First-principles data

When ThFe2Ge2 (I4/mmm) (double counting: fixed, kelvin: 600) is calculated with PBEsol+DMFT at 600 K with a fixed double counting, paramagnetic, the paramagnet's gap by DMFT is 0.0 eV, the mass enhancement by DMFT is 1.9, the electronic heat capacity coefficient γ by DMFT, per formula unit is 28.5 mJ/(mol K²), the paramagnet's largest lasting local moment along one axis by DMFT is 0.9 μB and the largest instantaneous local moment along one axis by DMFT is 2.00 μB.
We ran PBEsol+DMFT at 600 K with a fixed double counting, paramagnetic on Y2MnCo3 (R-3m) (double counting: fixed, kelvin: 600) and found that its paramagnet's gap by DMFT is 0.0 eV, its paramagnet's largest lasting local moment along one axis by DMFT is 3.0 μB and its largest instantaneous local moment along one axis by DMFT is 3.31 μB.
We ran PBEsol+DMFT at 600 K, paramagnetic on Fe1 H2 O4 Sc1 (Cc) (double counting: following, kelvin: 600) and found that its paramagnet's gap by DMFT is 4.2 eV, its paramagnet's largest lasting local moment along one axis by DMFT is 4.7 μB and its largest instantaneous local moment along one axis by DMFT is 4.75 μB.
We ran PBEsol+DMFT at 1200 K, paramagnetic on Co4 O7 Sb2 (P3m1) (double counting: following, kelvin: 1200) and found that its paramagnet's gap by DMFT is 3.4 eV, its paramagnet's largest lasting local moment along one axis by DMFT is 2.9 μB and its largest instantaneous local moment along one axis by DMFT is 2.90 μB.
When Ni2VGa (Fm-3m) (double counting: fixed, kelvin: 600) is calculated with PBEsol+DMFT at 600 K with a fixed double counting, paramagnetic, the paramagnet's gap by DMFT is 0.0 eV, the mass enhancement by DMFT is 1.4, the electronic heat capacity coefficient γ by DMFT, per formula unit is 9.7 mJ/(mol K²), the paramagnet's largest lasting local moment along one axis by DMFT is 0.4 μB and the largest instantaneous local moment along one axis by DMFT is 1.92 μB.
When Co9 H4 Ni7 (P-3m1) is calculated with PBEsol+DMFT at 600 K with a fixed double counting, paramagnetic, the paramagnet's gap by DMFT is 0.0 eV, the mass enhancement by DMFT is 2.0, the electronic heat capacity coefficient γ by DMFT, per formula unit is 145.1 mJ/(mol K²), the largest instantaneous local moment along one axis by DMFT is 1.65 μB and the paramagnet's largest lasting local moment along one axis by DMFT is 0.8 μB.
We ran PBEsol+DMFT at 600 K with a fixed double counting, paramagnetic on Ca2 Ge2 Mn1 (Cmcm) (double counting: fixed, kelvin: 600) and found that its paramagnet's gap by DMFT is 0.0 eV, its paramagnet's largest lasting local moment along one axis by DMFT is 3.5 μB and its largest instantaneous local moment along one axis by DMFT is 3.63 μB.
We ran PBEsol+DMFT at 600 K with a fixed double counting, paramagnetic on Mn4Be3 (P6/mmm) (double counting: fixed, kelvin: 600) and found that its paramagnet's gap by DMFT is 0.0 eV, its mass enhancement by DMFT is 2.2, its electronic heat capacity coefficient γ by DMFT, per formula unit is 26.9 mJ/(mol K²), its lasting local moment by DMFT is 1.4 μB and its instantaneous local moment by DMFT is 2.51 μB.